Simulation summary

Calculations on L12 NaPb3 with PBEsol+SOC yield a density of states within about 0.4 eV of the Fermi energy of 0.436 states/eV per atom.

Calculations on V_W[0] in trigonal TaWS3Te (P3m1, trigonal) (24-atom supercell) with r2SCAN+D3(BJ) yield a density of states within about 0.4 eV of the Fermi energy of 0.493 states/eV per atom.

With WC, we obtain for delta′-NbN (P63/mmc) a density of states within about 0.4 eV of the Fermi energy of 0.220 states/eV per atom.

With DFT-LDA, we obtain for V_Au[0] in cubic Li-Au compound Li3Au (Fm-3m, cubic) (32-atom supercell) a density of states within about 0.4 eV of the Fermi energy of 0.349 states/eV per atom.

Calculations on orthorhombic In3AsSbP (Cmc21, orthorhombic) with r2SCAN meta-GGA yield a density of states within about 0.4 eV of the Fermi energy of 0.388 states/eV per atom.

Calculations on a hexagonal gallium arsenide GaAs(11-20) slab (P63/mmc, hexagonal) (d_slab = 5.6 Å) with GGA-PBE yield a density of states within about 0.4 eV of the Fermi energy of 0.508 states/eV per atom.

Calculations on Ta_Ir in tetragonal iridium oxide IrO2 (P42/mnm, tetragonal) (sublattice concentration 1/8) with r2SCAN meta-GGA yield a density of states within about 0.4 eV of the Fermi energy of 0.397 states/eV per atom.

Calculations on Co_Ru in orthorhombic RuB2 (sublattice concentration 1/8) with DFT-LDA yield a density of states within about 0.4 eV of the Fermi energy of 0.306 states/eV per atom.

Calculations on Mg substituting for In in InAg3O2 (R-3m) (1 in 4) with DFT-LDA yield a density of states within about 0.4 eV of the Fermi energy of 0.167 states/eV per atom.

Calculations on Zn_Tl in cubic Ba-Mg-Tl compound BaMg2Tl (Fm-3m, cubic) (sublattice concentration 1/8) with GGA-PBEsol yield a density of states within about 0.4 eV of the Fermi energy of 0.412 states/eV per atom.

Calculations on fcc Cu with GGA-PBE yield a density of states within about 0.4 eV of the Fermi energy of 0.335 states/eV per atom.

With r2SCAN+rVV10, we obtain for Nb_i[0] in hexagonal niobium molybdenum selenide NbMoSe4 (P-6m2, hexagonal) (24-atom supercell) (remark: doubtful) a density of states within about 0.4 eV of the Fermi energy of 0.311 states/eV per atom.